Computed values

RuSi (ruthenium silicide) in Pm-3m, no. 221, Ta_i diffusion by DFT-r2SCAN (remark: not checked against measurements) -> true interstitial energy above the ground-state configuration on a host lattice site 2.07 eV
TaN (tantalum nitride) in P-62m, no. 189, Si_i diffusion by PBEsol on r2SCAN geometries (remark: not checked against measurements) -> true interstitial energy above the ground-state configuration on a host lattice site 2.28 eV